1. elementary step Mo(CH2CHCH2)* + * → Mo* + CH2CHCH2* on Mo(321): rev-vdW-DF2 (remark: this method puts whole depositions too far uphill) ΔE_rxn (species adsorbed separately) -0.01 eV
2. gas-phase dissociation AcOEt → OAc + C2H5, parent molecule: ethyl acetate: r²SCAN-D4//ωB97X-D3(BJ) (remark: not checked against measurements) D_0 3.24 eV
3. gas-phase ion-pair formation e⁻ + ZnMe(StBu) → Zn(StBu)⁺ + CH3⁻ + e⁻: ωB97M-V//ωB97X-D3(BJ) (remark: not checked against measurements) thermochemical threshold at 0 K 10.59 eV
4. gas-phase dissociative ionization e⁻ + ZnMe2(NH3) → ZnMe(NH3)⁺ + CH3 + 2 e⁻: B2GP-PLYP-D3(BJ)//ωB97X-D3(BJ) (remark: not checked against measurements) thermochemical threshold at 0 K 8.03 eV
5. cubic indium oxide, C_O-Ge_In, charge +3, on the In site with 6 O at 2.13 to 2.23 Å, atom: O with 1 C at 1.30 Å and 1 In at 2.19 Å, 1.3 Å from the defect: r²SCAN ΔSCF (remark: such values missed their lab check) O 1s binding energy shift with respect to the pristine bulk 3.86 eV, initial-state contribution to the O 1s core-level shift relative to the perfect crystal 3.29 eV, final-state contribution to the O 1s core-level shift relative to the perfect crystal 0.57 eV
6. a-In–Ga–Zn–O with cation ratio In:Ga:Zn = 1:3:2, O atom (neighbours Ga at 1.86 Å (which has 3 O), Ga at 1.92 Å (4 O), In at 2.19 Å (5 O); H at 2.24 Å; 1.88 Å from the defect) at an O vacancy holding one H (charge 0; as H on metal; the missing O was bonded to 3 Ga; nearest metals Ga at 1.9 Å, Ga at 1.9 Å, Ga at 2.5 Å, Ga at 3.3 Å and Ga at 3.3 Å): LAK on r²SCAN geometries (remark: not checked against measurements; a learned potential made the glass; this form is never the stable one in HSE06) ¹⁷O isotropic hyperfine coupling constant -76.2 MHz, principal ¹⁷O HFCC (smallest in magnitude) -65.0 MHz, ¹⁷O HFC tensor principal value of intermediate magnitude -65.3 MHz, largest-magnitude principal value of the ¹⁷O hyperfine tensor -98.4 MHz
7. zinc-blende BP in F-43m: optB88-vdW//rev-vdW-DF2 (remark: not checked against measurements) E_f (from α-boron and black phosphorus) -0.45 eV per atom
8. monolayer SnS2 on monolayer GaS (parallel, AbbA CaB stacking), stacking notation starts at the bottom, capitals mark anions, common in-plane lattice imposed on the layers: HSE06 on r²SCAN+rVV10 geometries (remark: not checked against measurements) calculated band-gap energy 1.75 eV
9. amorphous In-Ga-Zn oxide (In:Ga:Zn = 2:1:1), O atom (bonded to 1 In and 2 Ga; 3.80 Å from the defect) at interstitial H (charge -1; as a hydroxyl; nearest metals Zn at 2.1 Å, Zn at 2.3 Å, Ga at 2.3 Å, In at 2.7 Å and In at 3.0 Å): HSE06 on r²SCAN geometries (remark: such values missed their lab check; a learned potential made the glass; it may ionize in a larger cell; metals trap two of the electrons, and in HSE06 such forms are almost never as stable as charge +1) C_Q(¹⁷O) 5.98 MHz
10. an NbOI2-type monolayer of NbOI2, at +2% strain along the metal-oxygen chain axis with the other axis held, in a form with the cell's two metals shifted opposite ways, on the polar form's lattice: DFT (PBEsol) (remark: not checked against measurements) E_rel (reference: polar structure) 5.31 meV per 8-atom cell
11. Dy-doped wurtzite AlN with Dy on 25% of cation sites, zero pressure, one Al36Dy12N48 SQS, single-domain state: DFT (PBEsol) (remark: the same calculation in r2SCAN+rVV10 missed its lab check) 33 component of the piezoelectric strain tensor d 13.5 pm/V, 31 component of the piezoelectric strain tensor d -5.8 pm/V, 15 component of the piezoelectric strain tensor d -5.1 pm/V, effective piezoelectric coefficient d33,f of a clamped film along c 7.91 pm/V
12. AlN in the NaCl (B1) structure containing 8.33% ytterbium on the metal sites, stress-free, Al44Yb4N48 SQS supercell, one configuration: DFT (PBEsol) (remark: the same calculation in r2SCAN+rVV10 missed its lab check) energy relative to the wurtzite phase 221.1 meV per formula unit
13. surface reaction SiH2N(CH3)2* → N(CH3)2* + SiH2* on the Si termination of TiSi(210) indexed with b < c < a: harmonic transition-state theory on r²SCAN+rVV10//rev-vdW-DF2 (remark: the same calculation in rev-vdW-DF2 missed its lab check on barriers) base-10 logarithm of the forward reaction rate constant in s⁻¹ at 200 °C 3.6, base-10 logarithm of the forward reaction rate constant in s⁻¹ at 300 °C 5.4, base-10 logarithm of the forward reaction rate constant in s⁻¹ at 400 °C 6.6, log10(k_rev/s⁻¹) at 300 °C, per site at unit coverages 9.1
14. oxygen-vacancy–nitrogen complex near the interface of an amorphous HfO2 film on amorphous InGaZn4O7, z = 0.9 Å into amorphous InGaZn4O7, with z = 0 at interface 2: hybrid DFT (HSE06) (remark: one site in one model; this method missed its lab check) one third of the trace of the 14N hyperfine tensor A, atom with the most spin, charge state 0 22.6 MHz
15. diamond-cubic germanium in Fd-3m, #227, point defect Al_Ge, defects of charge -1 at 1 × 10²⁰ cm⁻³, no scattering by free electrons or holes: HSE06 (partly with r²SCAN force constants) + T-matrix and Boltzmann transport (remark: the same calculation in r2SCAN missed its lab check on dopants that give free carriers) average rate of phonon scattering by defects at 0.5 THz 0.0099 ns⁻¹, average rate of phonon scattering by defects at 1 THz 0.17 ns⁻¹, average rate of phonon scattering by defects at 1.5 THz 1.1 ns⁻¹, average rate of phonon scattering by defects at 2 THz 10 ns⁻¹, average rate of phonon scattering by defects at 3 THz 17 ns⁻¹, average rate of phonon scattering by defects at 4 THz 9.3 ns⁻¹
16. bare Ru(0001), reaction AlCl3 → AlCl2* + Cl* at a full inhibitor layer of (dimethylamino)trimethylsilane (bound by SiMe3(NMe2) → SiC5H14N* + ½ H2; 1.9 per nm²), 1.57 nm² cell: r²SCAN+rVV10 (remark: the inhibitors move aside, over an unknown barrier) d(Al–Cl) of the reacting pair at the TS 2.63 angstrom, d(Al–Ru) of the reacting pair at the TS 2.95 angstrom, d(Cl–Ru) of the reacting pair at the TS 2.50 angstrom
17. monoclinic (P21/c) HfO2 with Cd on 6.25% of the cation sites and compensating vacancies on 3.12% of the O sites, stress-free, one quasi-random Hf30Cd2O62 cell: DFT (r2SCAN) (remark: not checked against measurements) pseudocubic lattice parameter, shortest axis 5.135 angstrom, intermediate axis length of the pseudocubic unit cell 5.167 angstrom, longest pseudocubic lattice parameter 5.317 angstrom
18. SrTiO3 perovskite with 2 In on Ti sites and 1 oxygen vacancy per 4 f.u., lowest-energy configuration found, zero stress, space group Cm, pseudocubic axes with a ≤ b ≤ c: PBEsol on r²SCAN+rVV10 geometries (remark: this method missed its lab check) optical relative permittivity parallel to a 4.60, high-frequency dielectric constant along b 4.42, optical permittivity ε_∞ along c 4.63
19. surface decomposition of AlH(CH3)2I* to AlH(CH3)2* + I* on the Al termination of Al3Ta(110): RPBE//rev-vdW-DF2 (remark: this method puts whole depositions too far uphill) ΔE_rxn (species adsorbed separately) -0.22 eV
20. tantalum hemicarbide in P-3m1, #164, point defect Co_C: RPBE on r²SCAN geometries (remark: not checked against measurements) defect formation energy of dissolved Co, carbon chemical potential from diamond, Co from its bulk 5.67 eV
21. a-In–Ga–Zn–O with cation ratio In:Ga:Zn = 5:1:6, Zn atom (bonded to 4 O; to 5 O without the defect; 2.61 Å from the defect) at an O vacancy (charge +2; the missing O was bonded to 2 In and 2 Zn; nearest metals In at 2.5 Å, Zn at 2.6 Å, Zn at 2.6 Å, Zn at 2.6 Å and In at 2.7 Å): HSE06 on r²SCAN geometries (remark: such values missed their lab check; a learned potential made the glass) ⁶⁷Zn quadrupolar coupling constant C_Q 34.9 MHz
22. amorphous In-Ga oxide (In:Ga = 1:2), O atom (bonded to 1 In and 2 Ga; to 3 Ga without the defect; 1.99 Å from the defect) at an O vacancy (charge +2; the missing O was bonded to 2 In and 1 Ga; nearest metals Ga at 2.1 Å, In at 2.4 Å, In at 2.7 Å, Ga at 3.0 Å and Ga at 3.4 Å): LAK on r²SCAN geometries (remark: such values missed their lab check; a learned potential made the glass) C_Q(¹⁷O) 6.13 MHz
23. the reaction Ni(Me-amd)2(g) + 2 AlH(CH3)2(g) → Ni(s) + 2 Al(Me-amd)(CH3)2(g) + H2(g), Me-amd: N,N'-dimethylacetamidinate: ωB97M-V with measured sublimation enthalpies (remark: this method missed its lab check) ΔH_r at 298 K -5.20 eV
24. amorphous InGaZnO4, O atom (bonded to 1 In, 1 Ga and 1 Zn; 3.18 Å from the defect) at an O vacancy (charge 0; the missing O was bonded to 2 Ga and 1 Zn; nearest metals Ga at 1.6 Å, Zn at 1.6 Å, Ga at 1.7 Å, Zn at 3.1 Å and In at 3.3 Å): DFT (r2SCAN) (remark: not checked against measurements; a learned potential made the glass; with the core hole its sign may differ) initial-state O 1s binding energy relative to the average for oxygen in the defect-free film -0.30 eV, initial-state oxygen 1s core-electron binding energy minus that of the same atom without the defect -0.03 eV
25. hydroxylated hexagonal La2O3(0001), with 10.0 OH per nm², band of the bend of OH bonded to three La (mixed with the skeletal bend at OH bonded to three La; antisymmetric La-O stretch of OH bonded to three La; the 6th highest in wavenumber of 6 such; 10 modes per cell), 1.2 nm² cell: DFT (PBEsol) (remark: such values missed their lab check in r2SCAN+rVV10; one of several forms of this termination; less sure, as it couples to atoms that were held) harmonic freq. (intensity-weighted avg.) 406 cm⁻¹
26. wurtzite gallium nitride in P63mc, #186, O_N-V_Ga, charge 0, spin 1, about Cs symmetry, nucleus: Ga with 4 N at 1.88 to 1.99 Å, 4.68 Å from the atom with the most spin: hybrid DFT (HSE06) (remark: the ground state is unsure; the isotropic part lacks core polarization) smallest-magnitude principal value of the ⁶⁹Ga hyperfine tensor -7.96 MHz, ⁶⁹Ga A-tensor eigenvalue of intermediate magnitude -9.81 MHz, ⁶⁹Ga principal hyperfine coupling constant (largest in magnitude) -10.0 MHz
27. amorphous MoO3 with 4.1 OH per nm² (a model of molybdenum's native oxide), reaction aniline → C6H7N(H)* (in which the surface's O-H bond parts, with what it took from the surface in brackets), 1.46 nm² cell, gas at 10 Pa: transition-state theory on r²SCAN+rVV10 (remark: this method missed its lab check on sticking probabilities; an electron probably moves on adsorption; no saddle was found; one patch of a glass that a learned potential made; the adsorbed molecule is an ion; the product can fall back, so it assumes a further step that takes 1 s) log10 of the net rate per site in s⁻¹ at 150 °C, ignoring competing reactions -1.0, log10 of the net rate per site in s⁻¹ at 250 °C, ignoring competing reactions -3.5, log10 of the net rate per site in s⁻¹ at 350 °C, ignoring competing reactions -5.2, log10 of the net rate per site in s⁻¹ at 450 °C, ignoring competing reactions -6.4
28. a-In–Ga–Zn–O with cation ratio In:Ga:Zn = 3:1:2, O atom (bonded to 4 In; to 4 In and 1 Zn without the defect; 3.76 Å from the defect) at an O vacancy (charge +2; the missing O was bonded to 3 In and 1 Ga; nearest metals Ga at 2.2 Å, In at 2.3 Å, In at 2.4 Å, In at 2.5 Å and Zn at 3.2 Å): HSE06 on r²SCAN geometries (remark: such values missed their lab check; a learned potential made the glass) C_Q(¹⁷O) 1.63 MHz
29. atomic C adlayer on Co/Si-terminated CoSi2(110), supercell area of 1.21 nm²: optB88-vdW//rev-vdW-DF2 (remark: not checked against measurements; the surface itself rearranges; at best metastable in rev-vdW-DF2) average formation energy per adsorbate at a coverage of 9.1 nm⁻², relative to gas-phase CH4 and H2 2.48 eV
30. normal Si–Si bond in the vicinity of the Si(001)-SiO2 interface (model no. 2), 1.9 Å into the Si from interface 1, total charge 0, reaction: Si-Si + H2O → Si-OH + H-Si: r²SCAN + harmonic transition-state theory (remark: one path at one site in one model; only H's modes are counted; no tunnelling; not checked against measurements) k_H/k_D for the forward reaction at 125 °C 4.7, k_H/k_D for the forward reaction at 400 °C 2.6, H/D KIE for the reverse step at 125 °C 2.0, H/D KIE for the reverse step at 400 °C 1.7
31. CH3 adsorbed on Al/Ni-terminated NiAl(110) precovered with 7.5 Cl per nm², 0.94 nm² cell: RPBE//rev-vdW-DF2 (remark: the same calculation in rev-vdW-DF2 missed its lab check on clean surfaces) E_ads (negative if bound) -1.19 eV, change in adsorption energy relative to the clean surface (positive = weaker binding) -0.07 eV
32. free-standing (010) slab of polar orthorhombic (Pca21) Hf0.5Zr0.5O2 with 6 cation layers, c as the polar axis, Hf layers alternating with Zr layers, each surface carrying 3 adsorbed H2O per 27 Å²: HSE06 on r²SCAN+rVV10 geometries (remark: not checked against measurements) energy measured from the monoclinic (P21/c) bulk and a reservoir of free H2O at 0 K -9.3 meV per cation, ΔE_bulk of the parent phase relative to the m-phase (P21/c) 66.5 meV per cation